First-principles data

## Cu₂CdSiSe₄ (I4̄)
DFT-PBEsol results
atomic volume: 22 A^3/atom

## V₂AlO₅ (Cmcm)
PBE+U results
total magnetic moment per atom: 0.4 μB per atom

## HfPbCSn (P3m1)
DFT-PBE results
near-Fermi-level density of states (DOS, window half-width ≈ 0.2 eV): 0.583 states/eV per atom

## GaAlNAs (R3m), uniaxial strain ∥ [0001]: +1%
PBE+D3(BJ) results
near-Fermi-level density of states (DOS, window half-width ≈ 0.2 eV): 0.164 states/eV per atom
Fermi velocity averaged over the Fermi surface: 4.956 10⁵ m/s

## AlBa₂NbO₆ (P4/mmm)
DFT-PBEsol results
remark: without LO-TO splitting
highest phonon wavenumber at q = 0 (without LO–TO splitting): 685 cm^-1

## tetragonal perovskite BaTiO₃
TPSS results
remark: doubtful: it includes the strain energy of another functional's geometry
structural energy difference relative to the Amm2 form: -0.44 meV atom⁻¹

## Ba2HfRuO6 (P4/mmm)
WC results
remark: not the ground state
near-Fermi-level density of states (DOS, window half-width ≈ 0.2 eV): 0.402 states/eV per atom
spin polarization near the Fermi level: 8.43 %
largest local magnetic moment (spin contribution): 0.786 Bohr magnetons

## GaAl6P7 (Cm), -3% biaxial strain in the (010) plane, other dimensions held
PBE0 results
calculated E_g^dir: 2.984 eV

## cubic perovskite BaMoO₃, external pressure of 5 GPa
DFT-PBE results
remark: without LO-TO splitting
highest phonon wavenumber at q = 0 (without LO–TO splitting): 552 cm^-1

## MgCd₂Mn₃Te₆ (P4/mmm)
SCAN results
calculated E_gap: 0.0 eV

## SiO₂ (P6₂22), under biaxial strain of +2.4% in the (101̄0) plane, other dimensions fixed
DFT-r2SCAN results
calculated E_gap: 6.0 eV
experimental value: unstrained SiO2 (phase not stated): band gap = 9.1 eV (298 K)

## GeZn3O4 (P3m1)
SevenNet-0 (machine-learned potential) results
stiffness matrix element C11: 126.8 GPa
stiffness matrix element C12: 105.8 GPa
stiffness matrix element C13: 67.86 GPa
stiffness matrix element C33: 160.4 GPa
stiffness matrix element C44: -237.2 GPa